Computed values

## cubic scandium(III) oxide [Ia3̄], zirconium atom occupying a scandium lattice site, on the Sc site with 6 O neighbours at a mean 2.12 Å, net spin 1 μB at charge 0 and 0 μB at charge -1
hybrid DFT (HSE06) results
remark: one charge is never the lowest (negative U)
(−1/0) charge transition level above the VBM: 5.19 eV
(−1/0) charge transition level below the CBM: 0.52 eV

## (011̄2) facet of InF₃, ligand transfer F* + AlCl(CH3)2 → CH3* + AlFCl(CH3), which hands CH3 to a top In atom (originally bonded to 6 F), 1.17 nm² cell
HSE06-D3(BJ)//r2SCAN+rVV10 results
remark: r2SCAN+rVV10 missed its lab check on barriers; a more strongly bound state lies off this path
effective barrier including desorption, defined as the largest rise from any state to a later state: 1.76 eV

## zirconium disilicide [Cmcm], diffusion of interstitial helium
PBEsol on rescaled r2SCAN geometries results
remark: not checked against measurements; reaching this path from the most stable site may cost more
classical energy barrier to three-dimensional migration (no ZPE): 1.95 eV
migration energy Em for three-dimensional diffusion including r2SCAN ZPE: 1.93 eV

## hafnium dioxide [Pca2₁], tungsten atom occupying a hafnium lattice site, charge -2, spin 1, about C1 symmetry, nucleus: O with 3 Hf at 2.12 to 2.24 Å and 1 W at 2.20 Å, 2.2 Å from the atom with the most spin
hybrid DFT (HSE06) results
remark: this charge is never the stable one; the electron may be partly the host's own
net p-electron spin within the atom's projector augmented-wave sphere: 0.020 electrons

## an extra Pt atom in amorphous Ru80P20, relaxed from the largest voids, mean over sites
PBEsol on r2SCAN geometries results
remark: not checked against measurements; a learned potential made the glass
dissolution energy relative to bulk Pt: 0.83 eV
E_sol at the saddle point of the easiest hop, referenced to bulk Pt: 2.14 eV

## ordered Hf₀.₅Zr₀.₅O₂ [Cmmm], rhenium atom occupying a hafnium lattice site
r2SCAN with HSE06 band edges results
remark: such peaks were too low in GaN
luminescence band maximum for radiative capture of an electron by the defect with charge +1: 1.93 eV

## F on O's site in amorphous In-Ga oxide (In:Ga = 1:5), at an O site originally bonded to Ga at 1.85 Å, Ga at 1.85 Å, Ga at 1.89 Å
HSE06 (relaxed in HSE06) results
remark: a learned potential made the glass; not checked against measurements; one site in one model; includes a lasting rearrangement of the glass
Fermi level, counted upwards from the conduction band minimum, at which the ion takes two electrons and parts into a neutral O vacancy and a distant ion (charge +1): 0.21 eV

## adsorbate-free Ir (111) facet, surface Ir atom (bonded to 9 Ir, and to W of the adsorbate; 0.2 Å above the adsorbate-free surface's top heavy atom; one of 2 alike) beside the adsorbed product of the step WCl4* → WCl3* + Cl* (earlier: WCl5 dissociates at its bond to Cl), coverage 0.98 per nm²
RPBE ΔSCF on r2SCAN+rVV10 geometries results
remark: its lab check passed, but had no case like this; the product may have lower forms
Ir 4f7/2 core-level binding energy relative to EF (calibrated against one experimental peak): 60.66 eV
binding energy offset of the iridium 4f7/2 photoemission peak from the substrate's own peak: -0.14 eV

## a Si vacancy with added 3 H near the interface of amorphous SiO2 on amorphous InGaZnO4, 1.8 Å into the amorphous SiO2 from interface 1
DFT (r2SCAN) results
remark: one site in one model; includes a wider rearrangement of the stack; an unsure charge correction; the same calculation in HSE06 missed its lab check
+1/-1 trap level above the valence band edge of amorphous InGaZnO₄: 0.40 eV

## InGaAs2, recoiling In atom, CuAu-ordered zinc blende structure, bonded to 4 As, 144-atom cell at 0 K, kicked along [-0.52 -0.3 1], 24° from pointing at a bonded neighbour, on a line that passes 1.1 Å from the As atom 2.4 Å ahead, one trajectory after a recoil of 17.2 eV
HSE06 on r2SCAN geometries results
remark: not checked against measurements
stored energy of the relaxed damage: 5.27 eV

## dissociation of adsorbed Al(CH₃)Cl into adsorbed AlCl and CH₃ on the (101) surface of θ-CuAl₂, Al/Cu-terminated
rev-vdW-DF2 results
remark: this method missed its lab check
energy barrier for the surface reaction from the adsorbed initial state: 0.64 eV

## Si-doped BP (F-43m, 6.7×10²⁰ cm⁻³, 1.56% of P sites substituted), periodic array of neutral dopants, at the undoped r2SCAN lattice, no spin-orbit coupling
TASK on r2SCAN geometries results
remark: not checked against measurements
EV − EF: 0.248 eV
Fermi level position below the conduction band minimum: 1.657 eV